Ga3AlP4 in Cm, +2% biaxial strain in the (010) plane by SevenNet-0 (machine-learned potential) → strain energy 6.389 meV atom⁻¹, mean in-plane stress (negative in compression) 2.485 GPa